Simulation summary

chalcopyrite BCuSe₂ / HSEsol / magnetic moment per atom: 0.00 μB/atom
Rb2NiFeO4 (I-4) / r2SCAN+U / magnetic moment per atom: 0.25 μB/atom
NNbO (Pmmn, #59) / r2SCAN+rVV10 / magnetic moment per atom: 0.00 μB/atom
ZrNi₄B₂ (zirconium nickel boride) (P4₂/mnm, #136) / r2SCAN meta-GGA / magnetic moment per atom: 0.00 μB/atom